First-principles data

| Formula | Case | Method | Remark | E$_B$(C 1s) (adsorbate-free surface E$_{vac}$ = 0, calibrated to one experimental line) [eV] |
|---|---|---|---|---|
| α-cristobalite SiO2(101) with 2.4 OSiMe3 and 2.4 OH per nm² | C atom (in a molecule with no bond to the surface; bonded to 3 H and N; one of 4 alike) of intact adsorbed Zr(NEtMe)4, coverage 0.61 per nm² | PBEsol ΔSCF on r2SCAN+rVV10 geometries | its lab check passed, but had no case like this; one of several forms of this termination | 289.94 |